The Nb(Ti) defect in Ti2Ni2Ag [P4/mbm, tetragonal] (1/12 substitution) was studied in DFT (r2SCAN), where its ΔE_sub equals 0.68 eV. Within r²SCAN+rVV10, Sc substituting for Ca (17-fold site) in CaSi3 [I4/mmm] (1 in 16) is found to have a density of states within about 0.4 eV of the Fermi energy of 0.319 states/eV per atom.